Calculated properties

V<sub>2</sub>MoGe in No. 131 by r²SCAN => Ge 4p orbital occupancy per atom 3.1, mean energy of the filled germanium 4p states measured from the Fermi level -3.73 eV
Ba<sub>3</sub>SrCa<sub>2</sub>Te<sub>6</sub> in No. 12 by r²SCAN+SOC => spin-splitting energy ΔE (VB) 0.00 meV, valence-band spin-splitting constant 0.00 eV Å, spin-splitting energy ΔE (CB) 0.00 meV, conduction-band spin-splitting coefficient α 0.00 eV Å
MnGaNbO<sub>6</sub> in No. 102 by r²SCAN+U => bulk-to-shear modulus ratio 2.03, compressional wave velocity 8.24 km s⁻¹, transverse speed of sound 4.49 km s⁻¹, mean acoustic wave velocity 5.01 km s⁻¹, Debye temperature T<sub>D</sub> 686 K, κ<sub>min</sub> 2.0 W/m-K
Tl2PbGeS4 in P21/c by r²SCAN+rVV10 => calculated smallest direct gap including spin–orbit coupling (SOC) 1.79 eV
C<sub>26</sub>H<sub>36</sub>B<sub>10</sub>O<sub>8</sub> in No. 2 by r²SCAN+rVV10 => distance to the convex hull 311 meV/atom, cohesive energy of the solid 4.90 eV per atom, crystallographic density D<sub>x</sub> 1.41 g/cc
Sr<sub>2</sub>MgP<sub>2</sub> in No. 36 by r²SCAN+rVV10 shifted to the HSE06 gap => calculated onset–gap separation (E<sub>onset</sub> − E<sub>gap</sub>) 0.29 eV, optical absorption edge at 10 μm⁻¹ (direct transitions only) 2.91 eV, α<sub>dir</sub>(589 nm) 0.00 per μm, ideal solar cell efficiency for a 0.5 μm thick absorber with direct absorption only 14.0 %
Co<sub>3</sub>Ir<sub>7</sub> in No. 12 by r²SCAN => modulus of rigidity 173 GPa, elastic modulus (E) 435 GPa, transverse contraction ratio 0.26, crystallographic density D<sub>x</sub> 18.9 g/cc, bulk modulus B 304 GPa, A^U 0.39
SrNiRhGe2 in P4/nmm by r²SCAN => electric field gradient (EFG) V<sub>zz</sub> at strontium nuclei -0.84 ×10²¹ V/m², strontium electric field gradient (EFG) asymmetry parameter 0.00, magnitude of e²qQ/h at the Sr site 6.19 MHz, highest Sr NQR frequency 1.03 MHz, electric field gradient (EFG) V<sub>zz</sub> at rhodium nuclei 2.96 ×10²¹ V/m², rhodium electric field gradient (EFG) asymmetry parameter 0.00
AgHgBr<sub>3</sub> in No. 36 by r²SCAN+rVV10 => mean atomic volume 29.1 Å^3/atom
ordered ScI<sub>0.5</sub>Br<sub>1.5</sub> in No. 12 by r²SCAN+rVV10 => magnitude of m<sub>s</sub>(Sc) with SOC 0.58 μ_B
Sc<sub>3</sub>Ru<sub>3</sub>GeP<sub>2</sub> in No. 189 by r²SCAN => mean atomic volume 15.4 Å^3/atom
Sr<sub>2</sub>Pd<sub>3</sub>AuGe<sub>4</sub> in No. 115 by r²SCAN => real part of the relative permittivity at 633 nm -11, dielectric loss factor ε″ at 633 nm wavelength 11
RbAg<sub>2</sub>Cd<sub>2</sub>Cl<sub>7</sub> in No. 139 by r²SCAN => r2SCAN E<sub>g</sub> w/o SOC 1.34 eV
YAl<sub>2</sub>Ge<sub>2</sub> in No. 164 by r²SCAN => real part of the relative permittivity at 633 nm 7.9, dielectric loss factor ε″ at 633 nm wavelength 14
TiFeNiIr in Pmmm by r²SCAN => average interband dielectric loss factor ε″ over the 800–2500 nm band 25
CsWCl<sub>6</sub> in No. 15 by r²SCAN+U+rVV10 => formation enthalpy -1.38 eV per atom
K<sub>2</sub>GaTiCl<sub>6</sub> in No. 2 by r²SCAN+U+rVV10 => net magnetic moment μ 0.00 μB per atom
Y<sub>12</sub>Ni<sub>5</sub>Sn in No. 71 by r²SCAN => electric field gradient (EFG) V<sub>zz</sub> at tin nuclei 4.62 ×10²¹ V/m², tin electric field gradient (EFG) asymmetry parameter 0.41
Dy<sub>3</sub>Ni<sub>6</sub>Ga<sub>2</sub> in No. 229 by r²SCAN => ε<sub>2</sub> at 3 eV excluding the intraband (Drude) term 11, ε<sub>2</sub> at 5 eV excluding the intraband (Drude) term 6.9
Tl2MnCl3F in Immm by r²SCAN+U+rVV10 => effective mass of electrons 0.44 m0
Ir<sub>2</sub>SnP in No. 14, 193Ir Mössbauer spectrum by r²SCAN => average isomer shift relative to Ir metal -0.69 mm/s
Mn<sub>3</sub>N in No. 182 by r²SCAN => formation enthalpy -0.33 eV per atom [expt.: Mn3N (phase not stated): formation enthalpy = -31.2 kcal/mol, or -0.338 eV/atom (298 K)]
ScMg<sub>2</sub>Ru in No. 99 by r²SCAN => electric field gradient (EFG) V<sub>zz</sub> at scandium nuclei 2.09 ×10²¹ V/m², scandium electric field gradient (EFG) asymmetry parameter 0.00, magnitude of e²qQ/h at the Sc site 11.1 MHz, highest Sc NQR frequency 2.39 MHz, electric field gradient (EFG) V<sub>zz</sub> at ruthenium nuclei 7.97 ×10²¹ V/m², ruthenium electric field gradient (EFG) asymmetry parameter 0.00
Ta<sub>2</sub>Si in No. 140 by r²SCAN => ε<sub>2</sub> at 3 eV excluding the intraband (Drude) term 19, ε<sub>2</sub> at 5 eV excluding the intraband (Drude) term 11